Calculated properties

Formula, Symmetry, Case, Method, Remark, Result
GaAl4P4As, "Imm2, No. 44", "(1 0 0) face, 5.8 Å thick film", HSE06 hybrid DFT, -, average distance from each atom to its closest neighbor 2.347 Å; slab thickness between the outermost nuclei 4.475 Å; separation of the closest pair of atoms 2.316 Å
Co2Ni3, "I4/mmm, No. 139", "(1 1 0) face, 6.9 Å thick film", r2SCAN meta-GGA, -, electronic density of states near the Fermi level (within about 0.2 eV) 0.944 states/eV per atom; spin polarization ratio near the Fermi energy -68.67 %; maximum site-projected spin moment 2.081 μ_B
Rb7Au5O2, "Immm, No. 71", "neutral missing gold atom (10-fold site), supercell of 28 atoms", GGA-PBEsol, doubtful: a label or description may not fit the structure that was computed, average nearest-neighbor outward relaxation at the defect site -0.149 Å; maximum host-atom displacement 1.934 Å
HfTi3Ni4Ga2Bi2, "C2, No. 5", -, SevenNet-l3i5 (machine-learned potential), -, transverse elastic wave velocity in the polycrystal 1.790 km s⁻¹; Debye temperature from elastic wave velocities 230.7 K
Ba5Sr2, R-3m, -, HSE06 hybrid DFT, -, calculated electronic band gap 0.0 eV
MoP, P3m1, "Gd substituting for Mo, 1 in 18", r2SCAN meta-GGA, -, electronic density of states near the Fermi level (within about 0.4 eV) 0.408 states/eV per atom; spin polarization ratio near the Fermi energy 0.21 %; net spin magnetic moment per cell 7.016 μ_B; maximum site-projected spin moment 6.795 μ_B
MnIr5Sn6, "P321, No. 150", widely separated impurity pair, CHGNet 0.3.0 (machine-learned potential), -, defect–defect interaction energy (negative if attractive) -0.006 eV
In4S3Se3, "Cm, No. 8", "neutral missing indium atom (site 1 of 4), supercell of 30 atoms", DFT-LDA, -, net spin magnetic moment per cell 1 μ_B; maximum site-projected spin moment 0.471 μ_B